Calculated properties

Formula; Space group; System; Theory; Smaller of the electron and hole polar-phonon scattering rates [per ps]
Pb2Se5; P2_12_12; level: amset-hse06, length: 12, thickness: 3, oxide: 0.7, gates: 2, supply: 0.6, off: -8; HSE06; 89.7